Q: What does PBEsol+DMFT give for Heusler TaCo2Al (-2.25% strain applied along the [110] axis)?
A: The calculated band gap is 0.00 eV.

Q: What does HSE give for Ir5Al4Ge (No. 123) (-2% strain applied along the [110] axis)?
A: The calculated band gap is 0.00 eV.

Q: What does HSE give for FrNS3 (No. 160) (remark: doubtful: the cell may not be fully relaxed)?
A: The calculated band gap is 0.96 eV.

Task: estimate the HSE result for La3Ti3Al2C2 (No. 69).
Answer: calculated band gap 0.00 eV

Task: estimate the DD-RSH-CAM result for Sn2Pb2S2TeSe (No. 6).
Answer: calculated band gap 0.94 eV

Q: What does HSE give for 2H-barium nickel trioxide (-1.5% (10-10) biaxial strain)?
A: The calculated band gap is 3.16 eV.

Task: estimate the r²SCAN result for CrGe2 (No. 139).
Answer: calculated band gap 0.00 eV

Task: estimate the HSE result for NbRh2Al (No. 123) (lattice fixed to that of MoRh2Al).
Answer: calculated band gap 0.00 eV

Q: What does r2SCANh give for YMoN3 (P21/m)?
A: The calculated band gap is 2.20 eV.

Task: estimate the HSE result for InAlPSb (Pmc21).
Answer: calculated band gap 1.07 eV

Q: What does AM05 give for Au3Pd (No. 194) (lattice fixed to that of Au3Cu)?
A: The calculated band gap is 0.00 eV.

Task: estimate the HSE result for BaSrCa2O2S2 (P3m1).
Answer: calculated band gap 4.34 eV